wurtzite aluminum nitride in P63mc, no. 186, substitutional hafnium impurity at the aluminum site next to an aluminum vacancy defect, charge 0, spin 1, about Cs symmetry, nucleus: Al with 4 N at 1.87 to 1.89 Å, 1.89 Å from the atom with the most spin, mean of 2 alike
functional: r²SCAN on HSE06 geometries
quadrupole coupling constant C_Q(²⁷Al): 3.77 MHz
N↑ − N↓ in the atom's Voronoi cell: 0.001 electrons

α-alumina in R-3c, no. 167, substitutional iridium impurity at the aluminum site, charge -2, spin 1, about C3 symmetry, nucleus: Al with 6 O at 1.81 to 2.08 Å, 2.76 Å from the atom with the most spin, mean of 3 alike
functional: HSE
remark: this charge is never the stable one
quadrupole coupling constant C_Q(²⁷Al): -3.06 MHz
EFG asymmetry parameter η: 0.29
N↑ − N↓ in the atom's Voronoi cell: 0.001 electrons
s-projected spin magnetization within the atom's PAW sphere: -0.001 electrons
p contribution to the site's PAW-sphere spin magnetisation: -0.001 electrons